DFT results

Task: estimate the r²SCAN result for an O atom (bonded to 1 In, 1 Ga and 1 Zn; 3.86 Å from the defect) at an O vacancy holding one H (charge -1; as H on metal; the missing O was bonded to 2 In, 1 Ga and 1 Zn; nearest metals Ga at 1.7 Å, Zn at 2.6 Å, In at 2.6 Å, In at 3.0 Å and Zn at 3.4 Å) in amorphous InGaZnO4 of low density (4.75 g/cm³) (remark: not checked against measurements; a learned potential made the glass; it may ionize in a larger cell; metals trap two of the electrons, and in HSE06 such forms are almost never as stable as charge +1; includes a lasting rearrangement of the glass; without the cell's charged background, about 0.2 eV higher per unit of positive charge; with the core hole its sign may differ).
Answer: initial-state O 1s binding-energy shift (relative to its element's mean in the defect-free film) -0.32 eV and initial-state O 1s binding-energy shift (relative to the same atom without the defect) -0.41 eV